Computed values

DFT (PBEsol) run on PbCdZn₆Se₈ (P4̄2m) finished: theoretical Eg = 0.21 eV
r2SCAN meta-GGA run on Hf₂Ni₂GaSb (I4̄2d) finished: theoretical Eg = 0.58 eV
rSCAN run on ZrWNb2 (Fm-3m), on the lattice of ZrWMo2 finished: theoretical Eg = 0.00 eV
PBE0 run on BeCd2S2Se (I-4m2) finished: theoretical Eg = 2.97 eV